Simulation summary

formula; symmetry; case; theory; remark; net spin moment [μB per atom]
CrRh4; -; (110)-oriented film, ≈13-Å-thick layer, film plane {210} in the underlying cubic frame; DFT-LDA; -; 0.12
Cu5CoPt2Ni6; Cm; -; r2SCAN meta-GGA; -; 0.45
NbV3Cr2Co2; I4mm; -; DFT-LDA; -; 0.00
HfVO4; C2/m; -; r2SCAN meta-GGA; -; 0.17
Mg6MnGa2; P-62m; (10-10) slab, thickness t = 13.9 Å; vdW-DF-cx; not the ground state; 0.38
Sr2CuSi2O7; P-421m; -; HSE06 hybrid DFT; -; 0.08
orthorhombic europium(II) iodide; Pbca; (010) slab, thickness t = 14.8 Å; HSEsol; -; 2.33
CoPt2Ni4; -; (100)-oriented film, slab thickness of about 8 Å, indexed in the ordered cell, Pt atoms nearest the surface replaced with Fe; r2SCAN meta-GGA; -; 1.21
NiGeO3; R-3; -; r2SCAN meta-GGA; -; 0.40
YMnC2; P63/mmc; (11-20) slab, thickness t = 8.4 Å; DFT (PBEsol); doubtful; 0.28
CoNiGe; P-62m; (10-10) slab, thickness t = 17.1 Å; DFT (PBEsol); doubtful; 0.11
VMnAl2; F-43m; (110) slab, thickness t = 4.1 Å; HLE16; -; 1.98